DFT results

Formula & Space group & System & Method & Remark & Result \\
\hline
bare Pd(111) slab & - & surface Pd atom (bonded to 9 Pd, and to Cl of the adsorbate; 0.1 Å above the adsorbate-free surface's top heavy atom) beside reacted SiHCl3 (split into Cl3Si (on Pd) and H (on Pd)), coverage 0.95 per nm² & r2SCAN on r2SCAN+rVV10 geometries & other products may be lower & initial-state Bader charge of Pd (no core hole) 0.08 e; Bader atomic charge q(Pd) in the core-hole final state, hole charge counted 0.25 e \\
Ni2Si & Pnma & Pd on Si's site & r2SCAN & - & net Bader charge of palladium -0.38 e; Pd site moment, m(Pd) 0 Bohr magnetons; V_rel 5.4 Å³; d_min(Pd-Ni) 2.44 Å; d_min(Pd-Si) 2.83 Å \\
RhAl & Pm-3m & Pd incorporated on the Rh sublattice (Pd_Rh) & r2SCAN & - & net Bader charge of palladium -1.72 e; Pd site moment, m(Pd) 0 Bohr magnetons; V_rel 2.1 Å³; d_min(Pd-Al) 2.61 Å; d_min(Pd-Rh) 2.98 Å \\
IrAl & Pm-3m & Pd diffusion via vacancies, on Ir's site, paired with a vacancy of Ir & r2SCAN & - & net Bader charge of the Pd atom in the transition state -1.56 e; transition-state palladium magnetic moment 0 Bohr magnetons; transition-state relaxation volume 4.0 Å³; minimum Pd-Al distance at the transition state 2.55 Å; minimum Pd-Ir distance at the transition state 2.97 Å \\